First-principles data

4H-SiC, arsenic on the silicon site neighboring fluorine on the carbon site, 4H polytype, charge +1, spin 1/2, on the hexagonal site of Si and the quasi-cubic site of C, about C1 symmetry, nucleus: C with 3 Si at 1.87 to 1.89 Å and 1 As at 2.00 Å, 4.96 Å from the atom with the most spin / r²SCAN on HSE06 geometries (remark: in a test radical the isotropic part was over 25% off the all-electron value) / isotropic ¹³C hyperfine coupling a: 47.8 MHz / axial ¹³C hyperfine coupling b (A∥ = a + 2b): 4.94 MHz
C [Fd-3m, no. 227], divacancy (V2), charge -1, spin 1/2, about Cs symmetry, nucleus: C with 4 C at 1.53 to 1.55 Å, 3.88 Å from the atom with the most spin, mean of 2 alike / r²SCAN on HSE06 geometries (remark: may be spin-contaminated; in a test radical the isotropic part was over 25% off the all-electron value) / isotropic ¹³C hyperfine coupling a: -31.3 MHz / axial ¹³C hyperfine coupling b (A∥ = a + 2b): -4.18 MHz